DFT results

formula, symmetry, case, measured, theory, result
rhombohedral ZrBr, "R3m, #160", -, -, GGA-PBE, theoretical band gap 0.00 eV
tetragonal IrScH, "P4/mmm, #123", -, -, r²SCAN, net magnetic moment 0.00 μB per atom
tetragonal SnAuCs2, "I-42m, #121", -, -, r²SCAN, density 4.62 g/cm³; energy above competing phases 56 meV/atom; cohesive energy 2.35 eV/atom
tetragonal ScLiTe2, "I-42d, #122", -, -, r²SCAN+rVV10, net magnetic moment 0.00 μB per atom
tetragonal Bi2CuPr, "P4/nmm, #129", -, -, r²SCAN, volume 26.2 Å³ per atom
tetragonal Li2NaKO2, "P4/nmm, #129", -, -, r²SCAN, net magnetic moment 0.00 μB per atom
tetragonal WVO4, "I41md, #109", -, -, r²SCAN+rVV10, volume 10.8 Å³ per atom
W3Te2S4, Cm, -, -, r²SCAN+D4, net magnetic moment 0.00 μB per atom
rhombohedral VTa2B4C, "R-3m, #166", -, -, r²SCAN, volume 9.1 Å³ per atom
orthorhombic IrOsY, "Imma, #74", -, -, r²SCAN, density 14.57 g/cm³; cohesive energy 7.04 eV/atom; states at Fermi level 0.85 per eV per atom
orthorhombic Ca2SrBr6, "Pbcn, #60", -, -, r²SCAN+rVV10, density 3.70 g/cm³; energy above competing phases 16 meV/atom; cohesive energy 4.01 eV/atom
hexagonal AuNaTe, "P63/mmc, #194", -, -, HSE06+D3, density 8.13 g/cm³; energy above competing phases -11 meV/atom
cubic HfTl2I6, "Fm-3m, #225", -, -, HSEsol, theoretical least direct gap 2.62 eV; theoretical band gap with spin-orbit coupling 2.38 eV; density 6.35 g/cm³; energy above competing phases 55 meV/atom
Cd2AsP3, Pc, -, -, r²SCAN+rVV10, volume 24.1 Å³ per atom
trigonal Hf2Sc2B5C, "P-3m1, #164", -, -, r²SCAN, volume 11.3 Å³ per atom
rhombohedral Zr3N3SF, "R-3m, #166", -, -, HSE, theoretical least direct gap 2.65 eV
trigonal Bi4PbTe7, "P-3m1, #164", -, "density = 7.94 g/cm³ (kochkarite, measured specific gravity, natural mineral)", optB86b-vdW, density 7.74 g/cm³; energy above competing phases 3 meV/atom
monoclinic CsOH·4H2O, "Cm, #8", -, -, r²SCAN+rVV10, density 2.38 g/cm³; energy above competing phases 31 meV/atom; cohesive energy 3.56 eV/atom
orthorhombic MnNi2Tl3Cl9, "Cmmm, #65", species: O2, -, r²SCAN+U+rVV10, energy given off on taking up O2 1.66 eV per molecule; mass that the first step takes up as O2 2.9 %
cubic SnCo4Hf, "F-43m, #216", -, -, r²SCAN, formation energy -0.15 eV per atom
monoclinic Ba7O4I6, "Cm, #8", -, -, r²SCAN+rVV10, volume 34.8 Å³ per atom
tetragonal PdTa, "P4/nmm, #129", -, -, GGA-PBE, shear modulus 69.7 GPa; Young's modulus 188 GPa
orthorhombic MnLiO2, "Pnma, #62", -, "MnLiO2 (orthorhombic, Pmmn): density = 4.2 g/cm³", r²SCAN+U+rVV10, density 4.28 g/cm³; energy above competing phases 65 meV/atom
Ba2Mn2CuP3, P63/mmc, -, -, r²SCAN, volume 23.1 Å³ per atom